First-principles data

compound	space group	case	method	remark	result
anatase TiO2	I41/amd	N on O's site	r2SCAN with HSE06 band edges	such peaks were too low in GaN; this method missed its lab check on levels	emission peak if radiative (electron capture at charge 0) 0.90 eV
baddeleyite-type hafnium dioxide	-	oxygen vacancies, fourfold-coordinated O site, neutral, defect concentration 1×10²⁰ cm⁻³, directionally averaged	PBEsol (partly with r2SCAN force constants) + T-matrix and Boltzmann transport	the same calculation in r2SCAN missed its lab check; the host's anharmonic force constants fit less well than usual; a lower structure may have been missed; this charge state may not be the stable one	lattice thermal conductivity at 300 K (free paths limited by boundaries to 20 nm) 5.13 W/(m K); lattice thermal conductivity at 300 K (free paths limited by boundaries to 100 nm) 8.00 W/(m K); lattice thermal conductivity at 300 K (free paths limited by boundaries to 1000 nm) 11.1 W/(m K)
a-InGaZnO (In:Ga:Zn = 1:4:1)	-	nearest metal to an H on metal at interstitial H (charge -1)	LAK on r2SCAN geometries	such values missed their lab check; a learned potential made the glass; some sites include a lasting rearrangement of the glass; most sites probably have a lower form	size of the quadrupole coupling C_Q of ⁷¹Ga (mean over 6 sites where that is Ga) 19.4 MHz; size of the quadrupole coupling C_Q of ⁷¹Ga (lowest of 6 sites where that is Ga) 10.5 MHz; size of the quadrupole coupling C_Q of ⁷¹Ga (highest of 6 sites where that is Ga) 23.8 MHz; scatter (1σ) of the size of the quadrupole coupling C_Q of ⁷¹Ga (over 6 sites where that is Ga) 5.2 MHz
dissociation of adsorbed AlH2F into adsorbed AlHF and an adsorbed H atom on Al-terminated γ-TiAl(110)	-	-	harmonic transition-state theory on r2SCAN+rVV10//rev-vdW-DF2	the same calculation in rev-vdW-DF2 missed its lab check on barriers; a bond is so stretched that an adsorbate may be little more than its pieces; the slab's lower magnetic state isn't used	log10 of the forward rate constant in s⁻¹ (200 °C) 12.1; log10 of the forward rate constant in s⁻¹ (300 °C) 12.3; log10 of the forward rate constant in s⁻¹ (400 °C) 12.5
Cl atom adsorbed on bare RuAl(110)	-	θ = 1.00 nm⁻²	RPBE	-	shortest bond from adsorbate Cl to surface Ru 2.54 Å
α-Al2O3	R-3c	Nb on Al's site, charge +2, no free-carrier scattering, 1e20 defects/cm³, 300 K, relaxation-time approximation	r2SCAN + T-matrix and Boltzmann transport	this method missed its lab check on dopants that give free carriers; the defect's scattering is probably a little low; may not be converged in the phonon mesh	phonon frequency (below which 50% of the heat is carried) 4.1 THz; phonon mean free path (below which 50% of the heat is carried) 44 nm
amorphous In-Zn oxide (In:Zn = 1:1)	-	O atom (bonded to 3 In and 1 Zn; 3.78 Å from the defect) at interstitial H (charge -1; as H on metal; nearest metals In at 1.8 Å, In at 2.0 Å, In at 2.9 Å, In at 2.9 Å and In at 3.0 Å)	HSE06 on r2SCAN geometries	such values missed their lab check; a learned potential made the glass; usually not the lowest form at this charge	quadrupole coupling C_Q of ¹⁷O 2.46 MHz
amorphous Si3N4 with surface densities of 4.3 NH2 and 4.3 NH per nm²	-	reaction N-H* + MoO2(acac)2 → N-MoO2(acac)* + Hacac (MoO2(acac)2 = bis(acetylacetonato)dioxomolybdenum) at a full inhibitor layer of acetic acid (bound by AcOH + NH2* → C2H3O2* + NH3; 4.3 per nm²), less one molecule per cell,, A = 1.16 nm² per cell	r2SCAN+rVV10	one patch of a glass that a learned potential made; the slab has a lower form	Bader charge of the reacting N atom at the transition state -1.99 e; Bader charge of the reacting H atom at the transition state 0.58 e; Bader charge of the reacting Mo atom at the transition state 2.71 e; Bader charge of the reacting O atom at the transition state -1.23 e
an O vacancy in amorphous In-Ga-Zn oxide (In:Ga:Zn = 5:1:3)	-	168-atom sample no. 5	r²SCAN	a learned potential made the glass; not checked against measurements	long-range migration barrier from the deepest site (charge +2) 1.43 eV
Si(111) with one F bonded to every outermost Si atom	-	etch step (*Si)SiF3 + F2(g) → *SiF + SiF4(g) (F2 breaking the last Si-Si back bond; once the site has reacted with 2 F2), surface area of 1.15 nm² per cell	HSE06-D3(BJ)//r2SCAN+rVV10	not checked against measurements; an adsorbed atom starts beneath the surface	adsorption energy before reaction (negative if bound) -0.03 eV; reaction energy (from the separated reactants to the separated products, at the best site found) -8.13 eV
4H-carborundum	-	W(Si), 1×10²⁰ cm⁻³ defects of charge +2 on quasi-cubic Si sites of the 4H lattice, ignoring scattering by free carriers	HSE06 (partly with r2SCAN force constants) + T-matrix and Boltzmann transport	the same calculation in r2SCAN missed its lab check on dopants that give free carriers; the defect's scattering is probably a little low; from a small supercell, whose images affect the defect strongly	lattice thermal conductivity at 300 K (perpendicular to c) 136 W/(m K); lattice thermal conductivity at 300 K (along c) 119 W/(m K)
SiMe3(NMe2) adsorbed on amorphous SiO2 with 4.1 OH per nm²	-	coverage 0.69 per nm², intact	r2SCAN+rVV10	this method missed its lab check; one small patch, and a learned potential made the glass; the surface is metastable, as it has a lower form	adsorption energy (negative if bound) -1.08 eV
cubic indium sesquioxide	-	(V(In)–Ga(In)) defect complex, charge 0, spin 1/2, on the In site with 6 O at a mean 2.19 Å and the In site with 6 O at a mean 2.19 Å, about C1 symmetry, nucleus: In with 6 O at 2.13 to 2.44 Å, 3.28 Å from the atom with the most spin	HSE06	the isotropic part lacks core polarization	principal ¹¹⁵In hyperfine value (smallest in size) -30.9 MHz; principal ¹¹⁵In hyperfine value (middle in size) -32.8 MHz; principal ¹¹⁵In hyperfine value (largest in size) -33.4 MHz
gaseous Si(CH3)3(OCH(CH2N(CH3)2)(CH3))	-	partial pressure 10 Pa in 100 Pa of N2	unimolecular rate theory on r2SCAN-D4//PBE0-D3(BJ)	the same calculation in ωB97M-V missed its lab check on main-group rates; faster routes may be missing	log10 of an upper bound on the total one-step unimolecular decomposition rate in s⁻¹ (100 °C) -18.2; log10 of an upper bound on the total one-step unimolecular decomposition rate in s⁻¹ (200 °C) -9.7; log10 of an upper bound on the total one-step unimolecular decomposition rate in s⁻¹ (300 °C) -4.2; log10 of an upper bound on the total one-step unimolecular decomposition rate in s⁻¹ (400 °C) -0.3; temperature at which an upper bound on the total one-step unimolecular decomposition rate reaches 0.01 s⁻¹ 350 °C
bare Ru(0001)	-	reaction Ru(chd)(CO)3 → C9H7O3Ru* + H* (by C-H scission; Ru(chd)(CO)3 = tricarbonyl(1,3-cyclohexadiene)ruthenium) at a full inhibitor layer of butanethiol (bound by BuSH → C4H9S* + ½ H2; 5.7 per nm²), 1.57 nm² cell, gas at 10 Pa	transition-state theory on optB88-vdW//r2SCAN+rVV10	not checked against measurements; from a constrained structure, not a true saddle; with estimated vibrations	log10 of the rate constant of the reaction from the adsorbed state in s⁻¹ (250 °C) -46.7
CHCHCCCHO(ads) → CCCHO(ads) + C2H2(ads) on Mo(321)	-	-	harmonic transition-state theory on rev-vdW-DF2	this method missed its lab check on barriers	log10 of the forward rate constant in s⁻¹ (200 °C) 7.2; log10 of the forward rate constant in s⁻¹ (300 °C) 8.2; log10 of the forward rate constant in s⁻¹ (400 °C) 8.9; log10 of the backward rate constant in s⁻¹ (300 °C, per site at unit coverages) 1.4